| formula | space group | functional | incompressibility [GPa] |
|---|---|---|---|
| MgCu₄Sn | F4̄3m, cubic | r2SCAN | 116 |
| Y₂ThIr | Pnma, orthorhombic | r2SCAN | 58 |
| CuGa₂AsSe₂ | Cm, monoclinic | r2SCAN | 68 |
| LaPtTlH2 | P63/mmc | r2SCAN | 87 |
| PtC₄O₂N₂H₁₀Cl₂ | P1̄, triclinic | r²SCAN+rVV10 | 15 |
| Ba₃Ni₆V₂O₈(AsO₄)₄ | P1, triclinic | r²SCAN+U+rVV10 | 78 |
| Sr₄AuZn₃ | Pmm2, orthorhombic | r2SCAN | 29 |
| RaAg2S2 | I41/amd | r2SCAN | 36 |